Calculated properties

crystal & symmetry & functional & remark & result & measured \\
\hline
cubic CsRbNbVN4 & F-43m, cubic & GGA-PBEsol & doubtful & mean electronic relative permittivity 10.27; long-wavelength refractive index (mean over directions) 3.204 & - \\
layered α-LiAlO2 & - & GGA-PBEsol & - & mean electronic relative permittivity 3.113; long-wavelength refractive index (mean over directions) 1.764; birefringence (extraordinary less ordinary index) -0.053 & LiAlO2 (phase not stated): refractive index 1.606 (at 589 nm, along c) \\
cubic Sc2CrH6 & Fm-3m, cubic & HLE16 & doubtful & mean electronic relative permittivity 14.23; long-wavelength refractive index (mean over directions) 3.772 & - \\
rhombohedral ScIn2GaO6 & R3, rhombohedral & GGA-PBEsol & - & mean electronic relative permittivity 4.774; long-wavelength refractive index (mean over directions) 2.185; birefringence (extraordinary less ordinary index) -0.067 & - \\
triclinic Mg4Zr3TiO12 & P-1, triclinic & GGA-PBEsol & - & mean electronic relative permittivity 4.966; long-wavelength refractive index (mean over directions) 2.228 & - \\
monoclinic Cs3TlGa2O6 & C2/m, monoclinic & GGA-PBEsol & - & mean electronic relative permittivity 5.109; long-wavelength refractive index (mean over directions) 2.260 & - \\
monoclinic Y2TaNbN4O2 & Pm, monoclinic & GGA-PBEsol & - & mean electronic relative permittivity 7.795; long-wavelength refractive index (mean over directions) 2.792 & - \\
BaSe2S & P-421m & GGA-PBEsol & doubtful & mean electronic relative permittivity 7.997; long-wavelength refractive index (mean over directions) 2.828 & - \\
Mg3ZnGa2P2N8 & P1 & GGA-PBEsol & - & mean electronic relative permittivity 4.910; long-wavelength refractive index (mean over directions) 2.216 & - \\
tetragonal K4LiAg3Se4 & I-42m, tetragonal & GGA-PBEsol & doubtful & mean electronic relative permittivity 6.037; long-wavelength refractive index (mean over directions) 2.457 & - \\
SrZrAs2O8 & C2/m & GGA-PBEsol & - & mean electronic relative permittivity 3.367; long-wavelength refractive index (mean over directions) 1.835 & - \\
hexagonal RbZnP & P-6m2, hexagonal & SG4 & doubtful & mean electronic relative permittivity 8.545; long-wavelength refractive index (mean over directions) 2.923 & - \\